{"compound": "bare TiN (100) substrate", "system": "surface N atom (bonded to 5 Ti, and to Al of the adsorbate; 0.1 Å below the adsorbate-free surface's top heavy atom) beside the adsorbed product of the step AlMe2* → AlMe* + Me* (earlier: AlMe3 monomer dissociates at its bond to Me), coverage 0.86 per nm²", "method": "r2SCAN+rVV10", "remark": "the program warned about the relaxation's electronic state; the product may have lower forms", "shortest bond length N-Ti [Å]": 2.03, "longest bond length N-Ti [Å]": 2.20, "bond length N-Al (to the adsorbate) [Å]": 1.93}
{"compound": "indium gallium oxide (amorphous, 1 In per 5 Ga)", "system": "O atom (bonded to 2 In and 1 Ga; 3.84 Å from the defect) at interstitial H (charge -1; as H on metal; nearest metals Ga at 1.5 Å, Ga at 2.2 Å, Ga at 2.6 Å, Ga at 3.2 Å and Ga at 3.3 Å)", "method": "r2SCAN", "remark": "not checked against measurements; a learned potential made the glass; usually not the lowest form at this charge; without the cell's charged background, about 0.2 eV higher per unit of positive charge; with the core hole its sign may differ", "initial-state O 1s binding-energy shift (relative to its element's mean in the defect-free film) [eV]": -0.85, "initial-state O 1s binding-energy shift (relative to the same atom without the defect) [eV]": 0.05}
{"compound": "interstitial H near the interface of amorphous Al2O3 on monolayer WSe2", "system": "3.3 Å into the amorphous Al2O3 from interface 2, bonded to 1 O at charge +1, bonded to 2 Al at charge -1", "method": "TASK", "remark": "one site in one model; shallow levels aren't counted; includes a wider rearrangement of the stack", "stable charge with the Fermi level at the VBM of monolayer WSe2 [e]": 1, "stable charge with the Fermi level at the CBM of monolayer WSe2 [e]": -1}
{"compound": "N2/chlorinated rutile-TiO2(110) (Cl_t 2.6 nm⁻², Cl_br 2.6 nm⁻²)", "system": "coverage 0.87 per nm², intact", "method": "r2SCAN+rVV10", "remark": "not checked against measurements; depends on the slab's thickness", "adsorption energy (negative if bound) [eV]": -0.43}
{"compound": "bare Al(111)", "system": "ordered monolayer of the carboxylic acid C11H5F17O2 (R-COOH → RCOO* + ½ H2, R = 1H,1H,2H,2H-perfluorodecyl)", "method": "r2SCAN+rVV10 on rev-vdW-DF2 geometries", "remark": "this kind of calculation missed its lab check", "packing density with the lowest energy per molecule (out of 2.42, 2.9 and 3.63) [molecules/nm²]": 3.63}
{"compound": "tetragonal SrTiO3", "space_group": "I4/mcm, No. 140", "system": "gold substituting for titanium, charge 0, spin 1/2, about C1 symmetry, nucleus: O with 1 Au at 1.98 Å, 1 Ti at 2.00 Å and 3 Sr at 2.59 to 2.84 Å, 1.98 Å from the atom with the most spin, mean of 2 alike", "method": "PBEsol on HSE06 geometries", "remark": "this charge is never the stable one; some of the distortion may be the host's own", "isotropic ¹⁷O hyperfine coupling a [MHz]": -11.4, "axial ¹⁷O hyperfine coupling b (A∥ = a + 2b) [MHz]": -4.55, "quadrupole coupling eQVzz/h of ¹⁷O [MHz]": -8.35, "net spin on the atom (in its Voronoi cell) [electrons]": 0.026}
{"compound": "Ga-As bond breaking by H2O in the water-solvated Ga(OH)2(H2O)-AsH2 cluster model of GaAs", "system": "no further explicit waters, etchant at 1 mol/L, hydrolysis", "method": "ωB97M-V/SMD//B3LYP-D4", "remark": "this method missed its lab check; includes the metal's uptake of water; the metal may hold too few waters", "electronic energy of the second transition state relative to the separated reactants (Ga-As breaks) [kJ/mol]": 4.2}
{"compound": "one H atom on free-standing graphene with a single C vacancy whose 3 rim atoms are replaced by N", "method": "r2SCAN+rVV10", "remark": "not checked against measurements; roughly relaxed, and needn't be a minimum or a saddle", "energy relative to the free atom (held at the neck of the widest channel) [eV]": -4.62}
{"compound": "CNH adsorbed on the Al/Ru termination of RuAl(110)", "method": "optB88-vdW//rev-vdW-DF2", "remark": "the same calculation in rev-vdW-DF2 missed its lab check", "formation energy (against CH4(g), NH3(g) and H2(g)) [eV]": 1.31}
{"compound": "the second intermediate in the aqueous cleavage of the Si-H bond of SiH(SiH3)F-H (a cluster model of silicon) by OH⁻", "system": "3 further explicit waters, etchant at 1 mol/L, associative path; at this point: with the bond broken and a new group on the center", "method": "B3LYP-D4/C-PCM", "Si-H distance (bond to the leaving group) [Å]": 3.386, "Si-O distance (new bond) [Å]": 1.618, "angle between the new bond and the bond to the leaving group [degrees]": 36}
{"compound": "indium gallium oxide (amorphous, 2 In per 1 Ga)", "system": "mean spectrum of 8 random O atoms, defect-free, quenched sample 4, 1 eV broadening, energy scale calibrated to ZnO's measured peak", "method": "r2SCAN with half a core hole", "remark": "such values missed their lab check; a learned potential made the glass", "onset of the O K-edge absorption (where the cross-section reaches 0.25 Mb) [eV]": 531.59, "centroid of the O K-edge absorption (over 528 to 548 eV) [eV]": 538.60, "peak energy of the O K-edge absorption (1st of 2 peaks) [eV]": 533.8, "peak energy of the O K-edge absorption (2nd of 2 peaks) [eV]": 538.2}
{"compound": "bilayer of a-Al2O3 on top of a-InGaZn4O7", "system": "added Zn atom (bonded to 4 O at 1.92 to 2.00 Å; 5.2 Å into the amorphous Al2O3 from the interface) at Zn on Al's site (charge -1; 5.2 Å into the amorphous Al2O3 from the interface) in a stack", "method": "PBEsol ΔSCF on HSE06 geometries", "remark": "atoms' shifts narrowly missed their lab check; one small model of the interface", "core-level Zn 2p3/2 binding energy (on a scale that puts the mean O 1s line of the amorphous Al2O3 at 531 eV, calibrated to one measured line of each element) [eV]": 1021.21}
{"compound": "thermal ALD, film: Mo3Si, starting surface: Mo3Si(110), Si-terminated, pulse sequence: MoOCl4, Si3H8", "system": "doses: 10 Pa for 2 s then 100 Pa for 10 s, with 5 s purges", "method": "a mean-field microkinetic model on optB88-vdW//rev-vdW-DF2 (worse than guessing on published processes)", "remark": "this model missed its lab check; some by-products' volatility is assumed; saturation is unsure, as dense layers rebuild the surface; self-limited growth, off the film's composition; the amount may depend on the film's assumed reach; the cycles swing, perhaps falsely, and their mean is taken", "net Mo growth per cycle (400 °C) [atoms/nm²]": 1.7, "net Si growth per cycle (400 °C) [atoms/nm²]": 3.4}
{"compound": "bixbyite In2O3", "system": "complex of nitrogen substituting for oxygen and aluminum substituting for indium, charge 0, C1 symmetry, local vibrational mode: the highest of 3", "method": "RPBE at r2SCAN's lattice", "remark": "its lab check passed, but had no case like this; may lie within the host's longitudinal optical band", "harmonic wavenumber [cm-1]": 637}
{"compound": "Si(100)-(2×1):H with H–Si–Si–H dimers", "system": "N atom (in C8H18N2Ni; bonded to 2 C and Ni; one of 2 alike) of the adsorbed product of the step Si-H* + Ni(iPr-amd)2 → Si-Ni(iPr-amd)* + HiPr-amd (iPr-amd = N,N'-diisopropylacetamidinato), coverage 0.85 per nm²", "method": "PBEsol ΔSCF on r2SCAN+rVV10 geometries", "remark": "its lab check passed, but had no case like this; the product may have lower forms", "core-level N 1s binding energy (from the vacuum level of the adsorbate-free surface, calibrated to one measured line) [eV]": 402.59}
{"compound": "bare (0001) surface of hexagonal La2O3", "system": "band of the rock of CH3 bonded to Si (mixed with the antisymmetric Si-C stretch of CH3 bonded to Si; the lower in wavenumber of 2 such; 2 modes per cell) at the reacting site after the step SiMe3(NMe2) → SiMe3* + NMe2*, 1.2 nm² cell", "method": "PBEsol", "remark": "not checked against measurements; the product may have lower forms; rough, from few k-points", "infrared intensity (per cell, summed over both in-plane directions) [km/mol]": 170}
{"compound": "encounter complex for gas-phase formation of Rh(N(CH3)2)F5 and SiH3F from RhF6 and SiH3N(CH3)2 by ligand exchange", "system": "quartet", "method": "PW6B95-D3(BJ)//ωB97X-D3(BJ)", "remark": "not checked against measurements", "enthalpy at 298 K relative to the separated reactants [kJ/mol]": -251.7}
{"compound": "amorphous InGaZnO4 (a-InGaZnO4)", "system": "O atom (neighbours Ga at 1.91 Å (which has 4 O), In at 2.13 Å (3 O), In at 2.20 Å (5 O); 2.96 Å from the defect) at an O vacancy holding one H (charge 0; as H on metal; the missing O was bonded to 3 In and 1 Zn; nearest metals Zn at 1.8 Å, In at 2.2 Å, In at 2.4 Å, In at 2.4 Å and Ga at 3.7 Å)", "method": "r2SCAN", "remark": "not checked against measurements; a learned potential made the glass; it may ionize in a larger cell; this form is never the stable one in HSE06", "isotropic ¹⁷O hyperfine coupling [MHz]": -50.8, "principal ¹⁷O hyperfine value (smallest in size) [MHz]": -36.6, "principal ¹⁷O hyperfine value (middle in size) [MHz]": -37.0, "principal ¹⁷O hyperfine value (largest in size) [MHz]": -78.9}
{"compound": "reaction Al(hfac)Cl2* → AlCl2* + hfac* on Al/Cu-terminated θ-CuAl2(101)", "system": "hfac: hexafluoroacetylacetonate", "method": "rev-vdW-DF2", "remark": "this method missed its lab check; DFT didn't follow the whole path", "energy of the transition state relative to the gas-phase reactant [eV]": -0.70}
{"compound": "transition state of the gas-phase addition Mo((CH3)3CN)2Cl2 + N2H4 → Mo((CH3)3CNH)((CH3)3CN)(NH2NH)Cl2", "system": "singlet path", "method": "ωB97X-V", "H-N distance (breaking bond) [Å]": 1.29, "H-N Mayer bond order (breaking bond)": 0.44, "Mo-N distance (forming bond) [Å]": 2.18, "Mo-N Mayer bond order (forming bond)": 1.00, "H-N distance (forming bond) [Å]": 1.31, "H-N Mayer bond order (forming bond)": 0.43}
{"compound": "Pca2_1 Hf0.5Zr0.5O2 (100) slab in vacuum (6 cation layers)", "system": "polar axis c, Hf and Zr in alternate planes, 1×2 cell, bare, doped with 1 Zn for Hf and 1 O vacancy per 51 Å² cell, dopants in the outermost cation layer at the face with the lower vacuum level before doping", "method": "PBEsol on r2SCAN+rVV10 geometries", "remark": "the same calculation in r2SCAN+rVV10 missed its lab check; the doped film is only metastable with the dopants in the middle; includes a rearrangement of a face with the dopants in the middle", "segregation energy from the film's middle (negative if favorable) [eV per Zn]": -1.557}
{"compound": "thermal atomic layer deposition of Co on Co(0001) using Co(iPr-amd)2 followed by HCOOH", "system": "doses: 10 Pa for 2 s then 100 Pa for 10 s, with 5 s purges, iPr-amd: N,N'-diisopropylacetamidinate", "method": "a mean-field microkinetic model on optB88-vdW//rev-vdW-DF2 (worse than guessing on published processes)", "remark": "this model missed its lab check; the precursor already loosens a ligand as it lands; the model has no sink for the precursor's carbon, so any that stays limits growth; saturation is unsure, as dense layers rebuild the surface; no growth of Co, with solid C favoured; that may be false, as this functional puts deposition too far uphill", "net Co growth per cycle (100 °C) [atoms/nm²]": 0.00, "net Co growth per cycle (200 °C) [atoms/nm²]": 0.0065}
{"compound": "W_Zn-doped Zn2SnO4 (P4122) at 12.5% site fraction, 3.1×10²¹ W/cm³", "system": "periodic array of neutral dopants, site beside 6 O, at the undoped r2SCAN lattice, site symmetry 2, no spin-orbit coupling", "method": "TASK on r2SCAN geometries", "remark": "not checked against measurements", "shift of the conduction band edge on doping (aligned at the host's cores) [eV]": -0.171, "spectral weight kept by the conduction band edge [%]": 64, "share of the conduction band edge on W [%]": 17, "spin splitting of the conduction band edge (minority minus majority) [eV]": 0.103}
{"compound": "TaB2", "space_group": "P6/mmm, No. 191", "system": "hafnium diffusion via vacancies, on Ta's site, paired with a vacancy of Ta", "method": "optB86b-vdW on r2SCAN geometries", "remark": "not checked against measurements", "solute-vacancy binding energy (positive if they attract) [eV]": 0.00}
{"compound": "OsAl", "space_group": "Pm-3m", "system": "V migration by the vacancy mechanism, starting from V on Os's site and a vacancy of Os, whose lowest pair has V moved to Al's site", "method": "PBEsol on r2SCAN geometries", "remark": "not checked against measurements; an upper bound; activation energies built on it missed their lab check", "migration barrier (in all three dimensions) [eV]": 3.01, "top of the highest hop in which the guest moves (above the lowest guest-vacancy pair) [eV]": 1.90}
{"compound": "non-crystalline Zn2SiO4", "system": "reaction Si-O + H2 → Si-H + H-O of one molecule with one Si-O bond, at one 1.61 Å bond picked as typical, with the attacked Si bonded to 4 O, and the leaving O to 1 Si and 2 Zn at angles of 118° and 148° to the bond", "method": "r2SCAN on r2SCAN+rVV10 geometries", "remark": "the same calculation in r2SCAN+rVV10 missed its lab check on reaction energies; a learned potential made the glass; the search is unsure in glasses with a metal; reducing the cations instead may be far more favourable; the attacked bond doesn't fully break", "reaction energy (from the free gas and the empty glass, negative if favourable) [eV]": 1.31}
{"compound": "Ru", "space_group": "P63/mmc", "system": "Ta-N pair (Ta on Ru's site and interstitial N), 96-site supercell, 3.63 Å apart, sharing 2 host neighbours, N beside 6 Ru", "method": "RPBE on rescaled r2SCAN geometries", "remark": "not checked against measurements", "binding energy (positive if they attract) [eV]": 0.075}
{"compound": "reaction H2O* + I* → HI* + OH* on Mo/Si-terminated tetragonal MoSi2(110)", "method": "RPBE//rev-vdW-DF2", "remark": "not checked against measurements", "reaction energy (each species adsorbed separately) [eV]": 0.95}
{"compound": "Ge(100)-(2×1), with one OH and one H on each dimer, and every OH on the same side of the row", "system": "C atom (in C2H5Zn; bonded to 2 H, C and Zn) of reacted ZnEt2 (split into C2H6OZn (with OH from the slab, on O) and C2H5 (on Ge)), coverage 0.78 per nm²", "method": "PBEsol ΔSCF on r2SCAN+rVV10 geometries", "remark": "its lab check passed, but had no case like this; other products may be lower", "core-level C 1s binding energy (from the vacuum level of the adsorbate-free surface, calibrated to one measured line) [eV]": 288.50}
{"compound": "rutile GeO2", "system": "mercury substituting for germanium, charge 0, spin 1, about D2h symmetry, nucleus: Ge with 6 O at 1.87 to 1.89 Å, 3.47 Å from the atom with the most spin, mean of 4 alike", "method": "r2SCAN on HSE06 geometries", "remark": "the isotropic part lacks core polarization", "isotropic ⁷³Ge hyperfine coupling a [MHz]": 1.45, "axial ⁷³Ge hyperfine coupling b (A∥ = a + 2b) [MHz]": -0.07}
{"compound": "MoO2Cl2 on the fully C–H terminated 4H-SiC(000-1) surface", "system": "coverage 1.02 per nm², intact", "method": "r2SCAN+rVV10", "remark": "the gap nearly closes, so it's sensitive to the cell and method", "net Bader charge on the adsorbate [e]": -0.10, "vacuum level shift on adsorption [eV]": 0.56}
{"compound": "amorphous Ga2O3 (a-Ga2O3)", "system": "O atom (bonded to 3 Ga at 1.83 to 1.98 Å), defect-free, quenched sample 7", "method": "HSE06 on r2SCAN geometries", "remark": "such values missed their lab check; a learned potential made the glass", "quadrupole coupling C_Q of ¹⁷O [MHz]": 4.90}